Q: What does B2GP-PLYP-D3(BJ)//ωB97X-D3(BJ) give for the gas-phase dissociative electron attachment e⁻ + GeMe3Cl → GeMe2Cl⁻ + CH3 (remark: not checked against measurements)?
A: The 0 K thermochemical threshold energy is 1.40 eV.

Q: What does HSE give for the Oᵢ-C_{Al} associate in sapphire (aluminium oxide) (charge 0, spin 1/2, about C1 symmetry, nucleus: O with 3 Al at 1.82 to 1.88 Å and 1 O at 1.84 Å, with the most spin) (remark: this charge is never the stable one)?
A: The smallest-magnitude principal value of the ¹⁷O hyperfine tensor is 0.18 MHz, the ¹⁷O HFC principal value Aii (second largest in magnitude) is 0.53 MHz, the largest-magnitude principal value of the ¹⁷O hyperfine tensor is -306 MHz and the core spin-polarisation contribution to A_iso(¹⁷O) is 85.8 MHz.

Task: estimate the transition-state theory on PBEsol with r²SCAN+rVV10's prefactor result for Pt adatom on Pt(111), 3% biaxial compression (remark: not checked against measurements).
Answer: per-path rate constant for hopping in the lowest-barrier direction at 25 °C 6.5e+07 s⁻¹, per-path rate constant for hopping in the lowest-barrier direction at 100 °C 5.2e+08 s⁻¹, per-path rate constant for hopping in the lowest-barrier direction at 250 °C 5.5e+09 s⁻¹ and per-path rate constant for hopping in the lowest-barrier direction at 400 °C 2.1e+10 s⁻¹

Task: estimate the ωB97M-V//ωB97X-D3(BJ) result for the reaction Ru(O)H(g) + e⁻ → RuH(g) + O⁻(g) (remark: not checked against measurements; unsure, as CCSD(T) disagrees).
Answer: 0 K thermochemical threshold energy 3.24 eV

Q: What does r²SCAN+rVV10//rev-vdW-DF2 give for the dissociation of adsorbed CHOH into adsorbed COH and H on Cu(111) (remark: the same calculation in rev-vdW-DF2 missed its lab check)?
A: The activation barrier relative to the adsorbed reactant is 0.68 eV.

Q: What does rev-vdW-DF2//r²SCAN+rVV10 give for the reaction O-H* + Hf(MeCp)2Me(OMe) → O-Hf(MeCp)2Me* + MeOH (Hf(MeCp)2Me(OMe) = methoxo(methyl)bis(methylcyclopentadienyl)hafnium) at a full inhibitor layer of bis(dimethylamino)dimethylsilane (bound by SiMe2(NMe2)2 + H* → SiC4H12N* + C2H7N; 2.1 per nm²), less one molecule per cell, on a-SiO₂ slab with 4.1 surface OH per nm² (surface cell area 1.45 nm²) (remark: not checked against measurements; one patch of a glass that a learned potential made; the reference layer relaxed to a lower form; the slab has a lower form)?
A: The transition-state energy relative to the separated reactants is 0.00 eV, the activation barrier from the adsorbed state is 0.85 eV, the TS energy on the inhibited surface relative to that on the uninhibited surface, each at its best site is 0.73 eV, the final-state energy with products adsorbed, relative to reactants at infinite separation is -0.20 eV and the ΔE_rxn (separated reactants → separated products) is -0.20 eV.

Task: estimate the DD-PBE0 on HSE06 geometries result for Ti_{Hf} in HZO [Pc, #7] (polar orthorhombic phase, Hf and Zr in alternate (001) planes, charge +1, spin 1/2, about C1 symmetry, nucleus: O with 1 Hf at 2.13 Å, 1 Ti at 2.14 Å, 1 O at 2.29 Å and 1 Zr at 2.29 Å, with the most spin) (remark: a lower, rearranged state exists).
Answer: ¹⁷O isotropic hyperfine coupling constant -53.7 MHz, ¹⁷O axial hyperfine parameter b with A∥ = a + 2b -91.8 MHz, ¹⁷O CQ -9.04 MHz and spin density integrated over the atom's Voronoi cell 0.588 electrons

Q: What does PBE0-D3(BJ) on r²SCAN+rVV10 geometries give for the reaction Si-H + H2S → Si-SH + H2 of one molecule with one Si-H bond in SiN:H (amorphous, H content 20 at.%, model Si₄₄N₆₂H₂₆) (r(Si–H) = 1.47 Å, one bond selected for low ETS, attacked Si CN = 1 (H) + 3 (N), leaving H CN = 1 (Si)) (remark: the same calculation in r2SCAN+rVV10 missed its lab check on reaction energies; the glass is a bond-switching model)?
A: The energy change on reaction (starting from the free gas and the empty glass, by-product lost to the gas phase, negative if energetically favoured) is 0.03 eV.

Q: What does rev-vdW-DF2 give for the overall ALD reaction MoO₂Br₂(g) + 3 CH₃CH(CH₃)OH(g) → Mo(s) + 3 CH₃C(CH₃)O(g) + 2 HBr(g) + 2 H₂O(g) (remark: this method missed its lab check, putting depositions too far uphill)?
A: The reaction energy (electronic) is 2.83 eV, the reaction free energy ΔG(T = 200 °C, pi = 1 bar for each gas) is 0.19 eV, the reaction free energy ΔG(T = 300 °C, pi = 1 bar for each gas) is -0.28 eV and the reaction free energy ΔG(T = 400 °C, pi = 1 bar for each gas) is -0.74 eV.

Q: What does r²SCAN + defect scattering theory give for Cu_{Ti} in titanium monosilicide [Pnma, #62] (remark: not checked against measurements; only the initial slope, as a whole at.% may add far less)?
A: The isotropic average of the dilute-limit defect resistivity per at.% is 120 μΩ cm per at.%, the specific residual resistivity along the a axis (dilute limit) is 128 μΩ cm per at.%, the specific residual resistivity along the b axis (dilute limit) is 115 μΩ cm per at.% and the specific residual resistivity along the c axis (dilute limit) is 117 μΩ cm per at.%.

Q: What does harmonic transition-state theory on RPBE//rev-vdW-DF2 give for the reaction Ru(tmm)(CO)3* + O* → Ru(tmm)(CO)2* + CO2* on Ru(0001) precovered with 10.1 O per nm² (1.59 nm² cell, tmm: trimethylenemethane) (remark: the barrier may be far too high, as the path may not begin at the reactant's lowest pose; the barrier may be too low, as DFT didn't follow the whole path; DFT didn't follow the whole path; may be too fast, as any rise to the separated fragments isn't counted)?
A: The log10 of the forward rate constant in s⁻¹ at 200 °C, per site at unit coverages is -5.8, the log10 of the forward rate constant in s⁻¹ at 300 °C, per site at unit coverages is -2.5 and the log10 of the forward rate constant in s⁻¹ at 400 °C, per site at unit coverages is -0.2.

Task: estimate the rev-vdW-DF2 result for the reaction Ta((CH3)3CNH)N* + H* → TaN* + (CH3)3CNH2* on N-terminated ε-TaN(10-11) (remark: this method puts whole depositions too far uphill).
Answer: reaction energy for separately adsorbed reactants and products 1.08 eV

Task: estimate the CCSD(T)//ωB97X-D3(BJ) result for the gas-phase dissociative ionization e⁻ + TiF2(NMe2) → TiF(NMe2) + F⁺ + 2 e⁻ (remark: not checked against measurements).
Answer: 0 K thermochemical threshold energy 24.03 eV

Q: What does CCSD(T)//ωB97X-D3(BJ) give for the gas-phase dissociative electron attachment e⁻ + ZnEtCl → ZnEt⁻ + Cl (remark: not checked against measurements)?
A: The 0 K thermochemical threshold energy is 3.88 eV.

Q: What does B2GP-PLYP-D3(BJ)//ωB97X-D3(BJ) give for the gas-phase ion-pair formation e⁻ + SnH3Me → SnH3⁺ + CH3⁻ + e⁻ (remark: not checked against measurements)?
A: The 0 K thermochemical threshold energy is 10.49 eV.

Q: What does GGA-PBEsol give for the band of the skeletal bend at Ge bonded to three Ge and O (mixed with the Hf-O stretch of OH bonded to Ge and Hf; antisymmetric Hf-Cl stretch of Cl bonded to Hf; one mode per cell) at the reacting site after the step O-H* + HfCl4 → O-HfCl3* + HCl on 2×1-reconstructed (100) face of germanium with each row consisting of identically oriented OH–Ge–Ge–H dimers (1.3 nm² surface cell) (remark: not checked against measurements; the product may have lower forms; rough, from few k-points)?
A: The per-cell infrared absorption intensity summed over x and y in the surface plane is 110 km/mol.